Computed values

SiO2 on Si(110), Si dangling bond (backed by three Si, a centre of the Pb family) near the interface, 1.0 Å into the Si from interface 1 | DFT-HSE06 (remark: one site in one model; this method failed its lab check) | E(+1/0) − E$_V$, with E$_V$ of Si 0.08 eV | E$_C$ − E$_t$ (+1/0, Si) 1.05 eV | ε(+1/0) − E$_{VBM}$, a-SiO$_2$ 3.61 eV | (+1/0) charge transition level below the CBM of amorphous SiO$_2$ 3.86 eV | E(0/-1) − E$_V$, with E$_V$ of Si 0.93 eV | E$_C$ − E$_t$ (0/-1, Si) 0.20 eV